Simulation summary

Task: estimate the LDA (VWN) result for Ti2AlN (P63/mmc).
Answer: N(E) within ~0.4 eV of E$_{F}$ 0.450 states/eV per atom

Q: What does rVV10 give for monoclinic Mo4 S6 Se4 Ta1 (Cm)?
A: The N(E) within ~0.4 eV of E$_{F}$ is 0.275 states/eV per atom.

Q: What does LDA give for a Pb dopant on a Pd site (Pb$_\text{Pd}$) in delta-Pd$_{2}$Al$_{3}$ (doped with 8.33% lead)?
A: The N(E) within ~0.4 eV of E$_{F}$ is 0.208 states/eV per atom.

Task: estimate the r2SCAN+SOC result for a neutral Rh vacancy (V$_\text{Rh}$) (site 2 of 5) in orthorhombic Rh5 W1 (Amm2) (calculated in a cell of 36 atoms).
Answer: N(E) within ~0.4 eV of E$_{F}$ 1.015 states/eV per atom

Task: estimate the PBEsol result for rhombohedral Ga1 In8 Sn6 (R$\bar{3}$).
Answer: N(E) within ~0.4 eV of E$_{F}$ 0.477 states/eV per atom

Q: What does PBEsol give for monoclinic Al1 B13 Nb14 (C2)?
A: The N(E) within ~0.4 eV of E$_{F}$ is 0.251 states/eV per atom.

Task: estimate the PBEsol result for Ta7VCr2Mn2 (I4mm).
Answer: N(E) within ~0.4 eV of E$_{F}$ 0.804 states/eV per atom and ΔE$_{mix}$ vs. P4/mmm V$_{4}$CrMn and P4/mmm Ta$_{4}$CrMn 24.62 meV/atom

Task: estimate the r2SCAN+rVV10 result for a neutral Ag vacancy (V$_\text{Ag}$) in monoclinic Ag2 F8 In1 Ni1 (P2/m) (calculated in a cell of 24 atoms).
Answer: N(E) within ~0.4 eV of E$_{F}$ 0.377 states/eV per atom, spin polarization around the Fermi energy 36.42 %, net spin magnetic moment per cell 0.999 μ_B and largest on-site spin moment 1.376 μ_B

Q: What does r2SCAN+rVV10 give for a neutral C interstitial in Cu3Si (C2/m) (32-atom cell)?
A: The N(E) within ~0.4 eV of E$_{F}$ is 0.257 states/eV per atom.

Task: estimate the LAK result for neutral C on the N site (C$_\text{N}$) in cubic C3 N1 Ti4 (Pm$\bar{3}$m) (calculated in a cell of 32 atoms).
Answer: N(E) within ~0.4 eV of E$_{F}$ 0.203 states/eV per atom

Q: What does PBEsol give for a vanadium dopant on a Ti site (site 2 of 2) in hexagonal C2 Ga1 Se1 Ti4 (P$\bar{6}$m2) (1 out of 16)?
A: The N(E) within ~0.4 eV of E$_{F}$ is 0.340 states/eV per atom.

Q: What does LDA give for neutral Ta on the Mo site (Ta$_\text{Mo}$) in trigonal ordered TaW$_{0.5}$Mo$_{0.5}$N$_{2}$ (P3m1) (calculated in a cell of 32 atoms)?
A: The N(E) within ~0.4 eV of E$_{F}$ is 0.286 states/eV per atom.

Task: estimate the r2SCAN+SOC result for Pd3AuTe8 (C2/m).
Answer: N(E) within ~0.4 eV of E$_{F}$ 0.484 states/eV per atom

Q: What does PBEsol give for a Mo dopant on a Nb site (Mo$_\text{Nb}$) (14-fold site) in tetragonal Nb3 Ta4 V1 (P4/mmm) (1 out of 12)?
A: The N(E) within ~0.4 eV of E$_{F}$ is 1.368 states/eV per atom.

Q: What does rev-vdW-DF2 give for hexagonal Ag2 Au3 Sr1 (P6/mmm)?
A: The N(E) within ~0.4 eV of E$_{F}$ is 0.389 states/eV per atom.

Q: What does SCAN+rVV10 give for cubic S8 Sc6 Zr1 (Fm$\bar{3}$m)?
A: The N(E) within ~0.4 eV of E$_{F}$ is 0.515 states/eV per atom.

Task: estimate the SOGGA result for tetragonal ordered LaCoGe$_{0.5}$Si$_{0.5}$ (P4mm) (remark: doubtful: the average over energy may be far from the value at the Fermi level itself, and can even change the other way).
Answer: N(E) within ~0.4 eV of E$_{F}$ 0.722 states/eV per atom and spin polarization around the Fermi energy 12.96 %

Task: estimate the PBEsol result for a Ru dopant on a Fe site (Ru$_\text{Fe}$) in tetragonal B1 Fe2 (I4/mcm) (1 out of 16).
Answer: N(E) within ~0.4 eV of E$_{F}$ 0.868 states/eV per atom, spin polarization around the Fermi energy -4.62 %, net spin magnetic moment per cell 24.6 μ_B and largest on-site spin moment 1.828 μ_B

Task: estimate the r2SCAN result for Sn substituting for Bi (5-fold site) in Ba2SrPd4Bi3 (C222) (1 in 9).
Answer: N(E) within ~0.4 eV of E$_{F}$ 0.455 states/eV per atom

Task: estimate the HSE06 result for hexagonal Al3 Pd2 Y1 (P6/mmm).
Answer: N(E) within ~0.4 eV of E$_{F}$ 0.332 states/eV per atom

Task: estimate the WC result for B substituting for N in BaCo2N2 (I4/mcm) (1 in 12).
Answer: N(E) within ~0.4 eV of E$_{F}$ 0.381 states/eV per atom

Q: What does PBEsol give for Ti substituting for Sc (next to 8 Ag) in Sc5RhAg4 (P4/mmm) (1 in 20)?
A: The N(E) within ~0.4 eV of E$_{F}$ is 0.911 states/eV per atom, the spin polarization around the Fermi energy is 3.31 %, the net spin magnetic moment per cell is 1.409 μ_B and the largest on-site spin moment is 0.875 μ_B.

Task: estimate the HSE12s result for monoclinic Nb2 Pt1 Si2 (C2/m) (remark: doubtful: the average over energy may be far from the value at the Fermi level itself, and can even change the other way).
Answer: N(E) within ~0.4 eV of E$_{F}$ 0.277 states/eV per atom

Task: estimate the TM result for a Ga dopant on a Sn site (Ga$_\text{Sn}$) in hexagonal Hf6 Mn1 Sn2 (P$\bar{6}$2m) (1 out of 6).
Answer: N(E) within ~0.4 eV of E$_{F}$ 0.868 states/eV per atom

Q: What does PBEsol give for tetragonal Ge1 Sc1 Zn2 (P4/mmm)?
A: The N(E) within ~0.4 eV of E$_{F}$ is 0.303 states/eV per atom.

Q: What does LDA give for cubic Al1 Mo1 O6 Sr2 (Fm$\bar{3}$m)?
A: The N(E) within ~0.4 eV of E$_{F}$ is 0.408 states/eV per atom, the spin polarization around the Fermi energy is 25.23 % and the largest on-site spin moment is 0.511 μ_B.

Task: estimate the r2SCAN-L result for orthorhombic S2 Se2 Sn1 Ti1 (Imm2).
Answer: N(E) within ~0.4 eV of E$_{F}$ 0.231 states/eV per atom

Task: estimate the LDA result for monoclinic Au3 Ga2 Y1 (C2/m).
Answer: N(E) within ~0.4 eV of E$_{F}$ 0.360 states/eV per atom

Q: What does PBEsol give for GaAlBi2 (R3m)?
A: The N(E) within ~0.4 eV of E$_{F}$ is 0.113 states/eV per atom.

Task: estimate the optB88-vdW result for BaMn2Al9 (P6/mmm).
Answer: N(E) within ~0.4 eV of E$_{F}$ 0.495 states/eV per atom, spin polarization around the Fermi energy -22.38 % and largest on-site spin moment 1.384 μ_B

Q: What does PBEsol give for trigonal Al2 Hf1 Pd3 (P$\bar{3}$m1)?
A: The N(E) within ~0.4 eV of E$_{F}$ is 0.462 states/eV per atom.

Task: estimate the r2SCAN result for a neutral La vacancy (V$_\text{La}$) in tetragonal As4 La2 Pt3 Ru1 (P$\bar{4}$m2) (calculated in a cell of 30 atoms).
Answer: N(E) within ~0.4 eV of E$_{F}$ 0.549 states/eV per atom